First-principles data

Formula & Space group & Functional & Result \\
\hline
orthorhombic CuScSe$_4$Zr & Imma & r2SCAN & distance between the nearest copper and selenium atoms 2.40 Å; distance between the nearest zirconium and selenium atoms 2.68 Å; distance between the nearest scandium and selenium atoms 2.70 Å \\
CaMg3SiN4 & I41/a & r2SCAN & distance between the nearest silicon and nitrogen atoms 1.75 Å; distance between the nearest magnesium and nitrogen atoms 1.97 Å; distance between the nearest calcium and nitrogen atoms 2.53 Å \\
monoclinic CoNi$_4$Ru & C2/m & r2SCAN & shortest Ni–Ni bond length 2.46 Å; distance between the nearest cobalt and nickel atoms 2.48 Å; distance between the nearest cobalt and ruthenium atoms 2.51 Å \\
BaSrMgSi2O7 & P21 & r2SCAN & distance between the nearest silicon and oxygen atoms 1.61 Å; distance between the nearest magnesium and oxygen atoms 1.95 Å; distance between the nearest strontium and oxygen atoms 2.54 Å; distance between the nearest barium and oxygen atoms 2.68 Å \\
tetragonal AuCsK$_2$O & P4/mmm & r²SCAN+rVV10 & distance between the nearest potassium and oxygen atoms 2.60 Å; distance between the nearest cesium and oxygen atoms 2.87 Å; distance between the nearest cesium and gold atoms 3.68 Å \\
double perovskite Ca$_2$O$_6$ScTa & - & r2SCAN & distance between the nearest tantalum and oxygen atoms 1.99 Å; distance between the nearest scandium and oxygen atoms 2.10 Å; distance between the nearest calcium and oxygen atoms 2.33 Å \\
cubic AgNbNi$_4$ & F$\bar{4}$3m & r2SCAN & shortest Ni–Ni bond length 2.36 Å; distance between the nearest niobium and nickel atoms 2.77 Å; distance between the nearest nickel and silver atoms 2.77 Å \\
tetragonal Bi$_2$Hf$_3$Ni$_4$Sb$_2$ & I$\bar{4}$2m & r2SCAN & distance between the nearest hafnium and nickel atoms 2.54 Å; distance between the nearest nickel and bismuth atoms 2.61 Å; distance between the nearest nickel and antimony atoms 2.64 Å \\
monoclinic GePd$_8$Sb$_2$ & C2/m & r2SCAN & distance between the nearest palladium and germanium atoms 2.52 Å; distance between the nearest palladium and antimony atoms 2.62 Å \\
ZrAg9 & C2/m & r2SCAN & shortest Ag–Ag bond length 2.88 Å; distance between the nearest zirconium and silver atoms 2.91 Å \\
orthorhombic La$_6$SnZn$_5$ & Cmmm & r2SCAN & distance between the nearest lanthanum and zinc atoms 3.19 Å; distance between the nearest lanthanum and tin atoms 3.32 Å \\
tetragonal Al$_2$NaRbSi$_2$ & P4mm & r2SCAN & distance between the nearest aluminum and silicon atoms 2.55 Å; distance between the nearest sodium and silicon atoms 3.08 Å; distance between the nearest rubidium and silicon atoms 3.46 Å \\
trigonal C$_2$Ga$_2$Mo$_3$V & P3m1 & r2SCAN & distance between the nearest vanadium and carbon atoms 2.03 Å; distance between the nearest molybdenum and carbon atoms 2.11 Å; distance between the nearest vanadium and gallium atoms 2.69 Å; distance between the nearest molybdenum and gallium atoms 2.74 Å \\
hexagonal Ge$_2$Pd$_3$Y & P6$_3$/mmc & r2SCAN & distance between the nearest palladium and germanium atoms 2.50 Å; shortest Pd–Pd bond length 2.76 Å; distance between the nearest yttrium and germanium atoms 3.07 Å \\
eta-Hf3N2 & R-3m & r2SCAN & distance between the nearest hafnium and nitrogen atoms 2.25 Å \\
orthorhombic AuKO$_2$Tl$_2$ & Pnnm & r²SCAN+rVV10 & distance between the nearest gold and oxygen atoms 2.02 Å; distance between the nearest thallium and oxygen atoms 2.37 Å; distance between the nearest potassium and oxygen atoms 2.68 Å \\